With PET-OMat-S (machine-learned potential), we obtain for BaAl4 [I4/mmm] (-1.5% uniaxial strain along [001]) a volume per atom of 24 Å³/atom.
With GGA-PBEsol, we obtain for Ge2Si3 [Cm] (-3% biaxial strain in the (010) plane) (remark: doubtful) a strain energy of 22.97 meV atom⁻¹.
Calculations on CrFePt2 [P4/mmm] with GGA-PBEsol yield a formation energy of -0.2 eV atom⁻¹.
With MACE-MPA-0 (machine-learned potential), we obtain for tetragonal Pt₆AgIn [P4/mmm] (ε_biax = +2% in the (110) plane) a strain energy of 10.22 meV atom⁻¹ and an average of the two in-plane principal stresses (tension taken as positive) of 5.054 GPa.
With optB88-vdW, we obtain for orthorhombic BiNbTe₄ [Imma] (ε_biax = -1% in the (010) plane) a strain energy of 0.899 meV atom⁻¹ and an average of the two in-plane principal stresses (tension taken as positive) of -0.403 GPa.
Calculations on Ru11Pt [Pmm2] with SevenNet-l3i5 (machine-learned potential) yield a volume per atom of 14 Å³/atom.
With GGA-PBEsol, we obtain for an atomically thin sheet of Ga₂SeS a formation energy of -0.5 eV atom⁻¹.
Calculations on an atomically thin sheet of BiSbTe₃ (isotropic in-plane strain of +0.8%) with GGA-PBEsol yield an electron affinity χ of 4.5 eV.
Calculations on orthorhombic lanthanum orthochromite (LaCrO₃) [Pnma] (in the unit cell of YCrO₃) with SevenNet-l3i5 (machine-learned potential) (remark: without LO-TO splitting) yield a highest optical phonon frequency at Γ of 775 cm⁻¹.
With GGA-PBE, we obtain for monoclinic InGa₅Al₂P₈ [Cm] a formation energy of -0.5 eV atom⁻¹.
Calculations on rhombohedral Mg₅S₃Se₂ [R3m] with GGA-PBE yield a volume per atom of 25 Å³/atom.
With LDA, we obtain for monoclinic Nb₃WNi₄Si₄ [Pm] (ε_biax = -0.8% in the (001) plane) a calculated bandgap of 0.0 eV.